Calculated properties

Compound, Space group, System, Method, Result
Se₄Ti₅, "I4/m, #87", "Mg substitutional on Ti (Mg_{Ti}) (12-fold site), 1 in 15", optB88-vdW, electronic DOS in a window of about ±0.4 eV centered on the Fermi energy 0.752 states/eV per atom
BiLa₂Pd₄Sb₃, "P4̄m2, #115", "Au substitutional on Pd (Au_{Pd}) (site 2 of 3), 1 in 16", DFT-PBEsol, electronic DOS in a window of about ±0.4 eV centered on the Fermi energy 0.419 states/eV per atom
VCoNi3Si7, Amm2, -, DFT-PBEsol, electronic DOS in a window of about ±0.4 eV centered on the Fermi energy 0.391 states/eV per atom
V7Al, Cmmm, -, DFT-HSE06, electronic DOS in a window of about ±0.4 eV centered on the Fermi energy 0.859 states/eV per atom
RuCo2CuAl4, P4/mmm, "neutral Co vacancy (site 1 of 2), 32-atom cell", DFT-HSE06, electronic DOS in a window of about ±0.4 eV centered on the Fermi energy 0.160 states/eV per atom
C₅NbSi₄, "I4̄m2, #119", "neutral C-on-Si antisite (C_{Si}) (site 2 of 2), 50-atom cell", BLYP, electronic DOS in a window of about ±0.4 eV centered on the Fermi energy 0.261 states/eV per atom
Sn3Si3C2, Pmm2, -, WC, electronic DOS in a window of about ±0.4 eV centered on the Fermi energy 0.186 states/eV per atom
NNb₃, "Pnma, #62", -, HISS+SOC, electronic DOS in a window of about ±0.4 eV centered on the Fermi energy 0.310 states/eV per atom
Y3Rh2AuIn3, P-62m, "Cd substituting for In, 16.7% Cd", WC, electronic DOS in a window of about ±0.4 eV centered on the Fermi energy 0.614 states/eV per atom
BiPd₈Pt₂, "P1̄, #2", "neutral vacant Pt site (Va_{Pt}), 33-atom cell", DFT-HSE06, electronic DOS in a window of about ±0.4 eV centered on the Fermi energy 0.836 states/eV per atom
C₅Hf₃Ta₂, "C2/m, #12", "neutral vacant C site (Va_{C}) (site 2 of 3), 30-atom cell", DFT-HSE06, electronic DOS in a window of about ±0.4 eV centered on the Fermi energy 0.199 states/eV per atom
Pd₁₂Sn₃Ti, "P4/mmm, #123", "Sb substitutional on Sn (Sb_{Sn}) (site 2 of 2), 1 in 6", vdW-DF-cx, electronic DOS in a window of about ±0.4 eV centered on the Fermi energy 0.342 states/eV per atom
Co₄Rh, "P6̄m2, #187", "Ru substitutional on Rh (Ru_{Rh}), 25% Ru", DFT-r2SCAN, electronic DOS in a window of about ±0.4 eV centered on the Fermi energy 0.875 states/eV per atom; spin polarisation in the vicinity of the Fermi level -52.03 %; total magnetic moment per cell 31.07 μ_B; largest atomic spin magnetic moment 2.096 μ_B
Cu3Au-type Ir3Nb, -, "substitutional bismuth on the iridium site, 1 in every 24 substituted", optPBE-vdW, electronic DOS in a window of about ±0.4 eV centered on the Fermi energy 0.471 states/eV per atom
Ba₆BiGaSb, "P6̄, #174", -, SCAN, electronic DOS in a window of about ±0.4 eV centered on the Fermi energy 0.960 states/eV per atom
Pd₉TeY₂, "P4/mmm, #123", "Zr substitutional on Y (Zr_{Y}), 1 in 4", BEEF-vdW, electronic DOS in a window of about ±0.4 eV centered on the Fermi energy 0.475 states/eV per atom